Calculated properties

Q: What does hybrid DFT (HSE06) give for the (11-20) surface of UCu2P2 (space group P-3m1) (3.8 Å film) (remark: doubtful)?
A: The electron affinity (EA) is 3.23 eV.

Task: estimate the r²SCAN+SOC result for the (11-20) surface of In2Mg2Sr2Ba (space group R-3m) (thickness t = 5.2 Å).
Answer: electron affinity (EA) 2.69 eV

Task: estimate the WC result for the (001) surface of KAs (space group P212121) (thickness t = 17.3 Å).
Answer: electron affinity (EA) 0.65 eV

Q: What does DFT (r2SCAN) give for the (100) surface of CuBiSF2 (space group Cmcm) (7.7 Å film)?
A: The electron affinity (EA) is 3.41 eV.